According to r2SCAN meta-GGA, heavily doped β-Ga2O3 (C2/m) in which As occupies 1.67% of the Ga positions (N_As = 6.3×10²⁰ cm⁻³) (r2SCAN cell dimensions of the dopant-free crystal, periodic neutral dopants on 6-coordinate sites with O ligands, local point group m, spin-orbit effects excluded) (remark: not checked against measurements; another form is close in energy, and other methods may prefer it) has a dopant scattering strength for electrons 0.92 eV from the band edge at scattering vector 0.56 Å⁻¹, as rms matrix element times cell volume of 120 eV Å³.